Formula & Symmetry & Method & Magnetic moment [μ_B/atom] \\
\hline
RbPd$_4$Ge$_3$ & P4/mmm, tetragonal & DFT (r2SCAN) & 0.00 \\
KVO$_2$F$_2$ & P2$_1$/m, monoclinic & r2SCAN+rVV10 & 0.00 \\
Hf4ON4 & I4/m & DFT (r2SCAN) & 0.00 \\
CaMnPH & P4/nmm, tetragonal & DFT (r2SCAN) & 0.00 \\
CdSnSb$_2$ & P$\bar{4}$m2, tetragonal & r2SCAN+rVV10 & 0.00 \\
Ag3BiI6 & P312 & hybrid DFT (HSE06) & 0.00 \\
Mg$_2$Al$_2$Se$_5$ & P$\bar{3}$m1, trigonal & optB86b-vdW & 0.00 \\
LiGa(TeO3)2 & P21/c & DFT (r2SCAN) & 0.00 \\
Ba$_3$LaCu$_8$P$_{15}$ & C2/c, monoclinic & DFT (r2SCAN) & 0.00 \\
AgSeF$_5$ & P4, tetragonal & rev-vdW-DF2 & 0.00 \\
Mg$_3$Sn & I4/mmm, tetragonal & DFT-PBE & 0.00 \\
PbLaAlS$_4$ & P2$_1$, monoclinic & DFT (r2SCAN) & 0.00 \\
AgS$_2$ & Cc, monoclinic & DFT (r2SCAN) & 0.00 \\
Zr$_2$MoTc & Fm$\bar{3}$m, cubic & DFT (r2SCAN) & 0.00 \\
rhombohedral sodium azide & - & r2SCAN+rVV10 & 0.00 \\
PdSiSe & Pca2$_1$, orthorhombic & DFT-PBEsol & 0.00 \\
Li2SbTe5 & P4/mmm & DFT-PBEsol & 0.00 \\
ZnGa3As4 & P-43m & DFT (r2SCAN) & 0.00 \\
thallium indium ditelluride & Fd$\bar{3}$m, cubic & DFT (r2SCAN) & 0.00 \\
K$_2$PdSe$_2$ & Immm, orthorhombic & DFT (r2SCAN) & 0.00 \\
YPd$_5$Be$_2$ & I4/mmm, tetragonal & DFT (r2SCAN) & 0.00 \\
BiCuSCl$_2$ & Cmcm, orthorhombic & hybrid DFT (HSE06) & 0.00 \\
TlGeSbTe3 & P3m1 & r2SCAN+rVV10 & 0.00 \\
CuSe2Cl & I212121 & r2SCAN+rVV10 & 0.00 \\